According to DFT (PBEsol), LaSb2O4Cl (P4/mmm) has a calculated minimum direct band gap of 1.470 eV. According to DFT (r2SCAN), CoAlGe (P4/nmm) (+2% (110) biaxial strain) has a net spin moment of 0.2 Bohr magnetons per atom. At the hybrid DFT (HSE06) level, Cd3AlB8 (P6/mmm) shows an atomic volume of 10 A^3/atom. According to bond-order (force field), zinc telluride (-1.5% (001) biaxial strain, out-of-plane dimension fixed) has an energy relative to the unstrained structure of 5.172 meV per atom and a direction-averaged in-plane stress σip (positive for tension) of -2.103 GPa. At the DFT-LDA level, seleninyl fluoride (P1) (at 2 gigapascals) shows a softest optical mode frequency at q = 0 (negative if unstable) of 158.3 1/cm. According to optB88-vdW, CsCl-type nickel monoaluminide has a calculated band gap Eg of 0.0 eV. When NiAl (Pm-3m) is measured, the band gap is 0 eV (CsCl structure, metallic, no gap). According to hybrid DFT (HSE06), Ba4ZnAu (P4/mmm) has a calculated band gap Eg of 0.0 eV. According to DFT (PBEsol), Ag2AsS3 (Imm2) has a cell length a of 4.399 angstrom, a cell length b of 11.43 angstrom, a length of lattice vector c of 5.133 angstrom, a density of 4.976 g cm⁻³ and a mean NN distance of 2.343 angstrom. According to DFT (r2SCAN), GeSnSSe (Cm) (remark: doubtful: it relaxed to a cell whose proportions differ from the given one's by over 8%) has an average electron effective mass of 0.27 m₀. According to HSE12, V6PtNi (Pm-3) has a calculated band gap Eg of 0.0 eV. According to DFT (r2SCAN), KNaSn2Cl6 (R3) has an average electron effective mass of 0.97 m₀. According to PET-OMat-S (machine-learned potential), K2BeGeTe4 (I-4) (+2% (001) biaxial strain) has an energy relative to the unstrained structure of 3.270 meV per atom and a direction-averaged in-plane stress σip (positive for tension) of 0.733 GPa. According to DFT (PBEsol), Ta6O (C2/m) (remark: without LO-TO splitting) has a top zone-centre optical mode of 653 1/cm. At the DFT (r2SCAN) level, 4H hexagonal silver (-1% (0001) biaxial strain) (remark: doubtful) shows an energy relative to the unstrained structure of 2.120 meV per atom. At the DFT (PBEsol) level, Co2NiSi3P6 (C2) (+2.4% biaxial strain in the (010) plane) shows an atomic volume of 17 A^3/atom. At the DD-RSH-CAM level, lithium hexafluorosilicate (P-31m) shows a calculated band gap Eg of 16.2 eV.